Computed values

InGaZnO4 quenched into the amorphous state at 270 K ps⁻¹, O atom (bonded to 1 In, 1 Ga and 2 Zn; 3.86 Å from the defect) at interstitial H (charge -1; as H on metal; nearest metals Zn at 1.7 Å, In at 2.0 Å, Zn at 2.1 Å, Ga at 2.7 Å and Ga at 3.4 Å) by HSE06 on r2SCAN geometries (remark: such values missed their lab check; a learned potential made the glass; usually not the lowest form at this charge) => quadrupole coupling C_Q of ¹⁷O -2.37 MHz
amorphous Si36N22C28H54 (SiCN:H, [H] = 39 at.%), reaction Si-N + H2S → Si-SH + H-N of one molecule with one Si-N bond, one representative 1.75 Å bond, attacked Si coordinated by 1 N and 3 C, leaving N by 3 Si at 119° and 143° to that bond by r2SCAN+rVV10 (remark: this method missed its lab check on reaction energies; the glass is a bond-switching model) => free energy of reaction (each gas at 1 bar, 25 °C) 0.84 eV, free energy of reaction (each gas at 1 bar, 400 °C) 1.43 eV, free energy of reaction (each gas at 1 bar, 900 °C) 2.16 eV
otherwise chlorine-covered silicon (001)-(2×1) surface, reaction Si4H10(g) → Si2H5* + Si2H5* (dissociative adsorption) at the two atoms of one dimer (bare Si and bare Si), lateral cell area of 2.36 nm² by RPBE//r2SCAN+rVV10 (remark: r2SCAN+rVV10 missed its lab check on barriers; a lower path may exist) => activation barrier (from the adsorbed state) 0.60 eV, transition-state energy (relative to the separated reactants) 1.02 eV, reverse barrier 2.00 eV, overall barrier (largest rise from any state to a later one) 1.02 eV
LuNi4As2 (space group P42/mnm), r2SCAN structure by LAK => ballistic conductance per area (across the (001) plane) 0.566 ×10¹⁵ S/m², ballistic conductance per area (across the (100) plane) 0.354 ×10¹⁵ S/m², ballistic conductance per area (across the (110) plane) 0.374 ×10¹⁵ S/m², ballistic conductance per area (across the (101) plane) 0.530 ×10¹⁵ S/m², ballistic conductance per area (across the (111) plane) 0.505 ×10¹⁵ S/m²